- VW4Cr3 (P4/mmm): r2SCAN meta-GGA V 3d partial density of states at the Fermi level per eV per V atom 0.97, W 5d partial density of states at the Fermi level per eV per W atom 0.27, Cr 3d partial density of states at the Fermi level per eV per Cr atom 0.58